Formula, Space group, Case, Theory, Remark, Result
HfTa3C4, I4/mmm, -, BEEF-vdW, -, average DOS within approximately ±0.4 eV of the Fermi level 0.290 states/eV per atom
Mn8Si, I4/mmm, "neutral Mn vacancy (next to 11 Mn and 1 Si), 27-atom cell", DFT (r2SCAN), "doubtful: the cells may be in different spin or electronic states, so their differences needn't come from the stated change", average DOS within approximately ±0.4 eV of the Fermi level 0.849 states/eV per atom; net μ_spin per cell 25.45 Bohr magnetons; largest atomic spin magnetic moment 2.727 Bohr magnetons
hexagonal PdBaP, P-6m2, "Ba_Pd^×, calculated in a cell of 24 atoms", WC, doubtful, average DOS within approximately ±0.4 eV of the Fermi level 0.376 states/eV per atom
hexagonal AlBa2, P-62m, "Sn_Al (3-fold site), doped with 16.7% tin", DFT (r2SCAN), -, average DOS within approximately ±0.4 eV of the Fermi level 1.091 states/eV per atom